First-principles data

| crystal | case | theory | remark | energy of the pre-reaction complex relative to the gas-phase molecule and the bare glass [eV] |
|---|---|---|---|---|
| a-Zn2SiO4 | reaction Si-O + H2 → Si-H + H-O of one molecule with one Si-O bond, one typical bond, r(Si–O) = 1.61 Å, CN(attacked Si) = 4 O, CN(leaving O) = 1 Si + 2 Zn, θ at O = 118°, 148° relative to the bond | PBE0-D3(BJ) on r2SCAN+rVV10 geometries | not checked against measurements; a learned potential made the glass; the search is unsure in glasses with a metal | -0.10 |
| amorphous As2Se3 | reaction As-Se + NH3 → As-NH2 + H-Se of one molecule with one As-Se bond, at one 2.46 Å bond picked for a low transition state, with the attacked As bonded to 3 Se, and the leaving Se to 2 As at an angle of 91° to the bond | rev-vdW-DF2 on r2SCAN+rVV10 geometries | not checked against measurements; a learned potential made the glass | -0.28 |
| a-GeS2 | reaction Ge-S + HBr → Ge-Br + H-S of one molecule with one Ge-S bond, for one 2.35 Å Ge–S bond chosen for its low-energy transition state, attacked Ge coordinated by 2 S, leaving S by 2 Ge, Ge–S–Ge angle 83° | PBE0-D3(BJ) on r2SCAN+rVV10 geometries | not checked against measurements; a learned potential made the glass | -0.25 |
| amorphous SiOₓ with x = 1.75 (modelled as Si40O70) | reaction Si-O + HCl → Si-Cl + H-O of one molecule with one Si-O bond, at one 1.65 Å bond picked for a low transition state, with the attacked Si bonded to 3 O and 1 Si, and the leaving O to 2 Si at an angle of 135° to the bond | r2SCAN+rVV10 | not checked against measurements; the glass is a bond-switching model | -0.33 |
| a-Hf2Si2O5N2 | reaction Si-O + H2 → Si-H + H-O of one molecule with one Si-O bond, for a typical Si–O bond of 1.66 Å, with 2 O and 2 N neighbors on the attacked Si and 1 Si and 2 Hf on the leaving O, whose other bonds make angles of 92° and 97° with this bond | PBE0-D3(BJ) on r2SCAN+rVV10 geometries | not checked against measurements; a learned potential made the glass; the search is unsure in glasses with a metal | 0.84 |
| a-HfSiO4 | reaction Hf-O + H2S → Hf-SH + H-O of one molecule with one Hf-O bond, one representative scissile bond (2.07 Å), attacked Hf centre bound to 6 O, leaving-group O bound to 1 Si and 2 Hf at 100° and 141° to the scissile bond | r2SCAN+rVV10 | not checked against measurements; a learned potential made the glass; the search is unsure in glasses with a metal | 1.14 |
| borophosphosilicate glass with three B and two P to 14 Si (modelled as Si28B6P4O75) | reaction P=O + HCl → P(Cl)-OH of one molecule with one P=O bond, at one 1.45 Å bond picked as typical, with the attacked P bonded to O at 1.45, O at 1.57, O at 1.57 and O at 1.58 Å, and the double bond's O to 1 P | r2SCAN on r2SCAN+rVV10 geometries | not checked against measurements; the glass is a bond-switching model | -0.33 |
| a-Al3O3N | reaction Al-N + H2 → Al-H + H-N of one molecule with one Al-N bond, scission of one typical 1.89 Å bond, first shell of attacked Al: 1 O + 3 N, of departing N: 4 Al, Al–N–Al angles involving this bond 82°, 88° and 114° | r2SCAN on r2SCAN+rVV10 geometries | not checked against measurements; a learned potential made the glass; the search is unsure in glasses with a metal | 2.22 |